Task: estimate the DFT-PBEsol result for SrZnIn (C2/m).
Answer: ρ 5.775 g/cc, nearest-neighbor distance averaged over all atoms 2.915 Å, lattice constant a 11.23 Å, b lattice parameter 4.765 Å, c 7.793 Å and lattice angle β of the conventional cell 132.4 degrees

Q: What does SG4 give for trigonal intermetallic Fe₇Mn₃ (P3m1, trigonal)?
A: The DOS within ~0.2 eV of EF is 1.238 states/eV per atom.

Task: estimate the DFT-r2SCAN result for tetragonal Bi₂O₂Se (I4/mmm, tetragonal) (-2.4% uniaxial deformation along [100], cell otherwise fixed).
Answer: theoretical minimum direct band gap 1.827 eV

Task: estimate the DFT-PBEsol result for tetragonal intermetallic CsKCa₂Bi₂ (P4mm, tetragonal) (remark: doubtful).
Answer: total (electronic + ionic) dielectric constant 13.1

Q: What does DFT-HSE06 give for monoclinic Cs₂H₂Te (C2/c, monoclinic)?
A: The average distance from the Cs site to its 18 nearest neighbors is 4.088 Å.

Task: estimate the optB88-vdW result for orthorhombic intermetallic Sc₂AgZn (Pmma, orthorhombic).
Answer: DOS within ~0.2 eV of EF 0.878 states/eV per atom

Q: What does r2SCAN+rVV10 give for tetragonal intermetallic Ti₂Au₂AlGa (P4̄m2, tetragonal)?
A: The ΔEf is -0.49 eV atom⁻¹.

Task: estimate the DFT (LDA) result for monoclinic C₆H₄Br₂S (P2₁/c, monoclinic) (pressurized to 1 GPa).
Answer: theoretical Eg 2.57 eV

Task: estimate the MACE-MPA-0 (machine-learned potential) result for hexagonal Hf₄MoN₃ (hafnium molybdenum nitride) (P6₃/mmc, hexagonal).
Answer: elastic stiffness coefficient c44 85.10 GPa, isotropic Poisson ratio (VRH) 0.336, longitudinal acoustic velocity (polycrystalline average) 5.375 km s⁻¹, vt (polycrystal) 2.672 km s⁻¹ and Debye temperature ΘD from the average sound velocity 374.6 K

Task: estimate the DFT-r2SCAN result for rhombohedral Ti₃Nb₄N₇ (titanium niobium nitride) (R3̄m, rhombohedral).
Answer: ΔEf -1.50 eV atom⁻¹

Q: What does SevenNet-0 (machine-learned potential) give for Y2LuScS6 (C2/m)?
A: The ΔEf is -2.03 eV atom⁻¹.

Task: estimate the RS-DDH result for orthorhombic C₂H₆Br₅SeTa (Cmc2₁, orthorhombic) (pressurized to 4 GPa).
Answer: theoretical Eg 3.12 eV